1. capture of a free electron by vapor-phase CoF2(OH) with dissociation to CoF2⁻ + OH: r2SCAN-D4//ωB97X-D3(BJ) (remark: not checked against measurements) thermodynamic energy threshold E_thr at 0 K 0.62 eV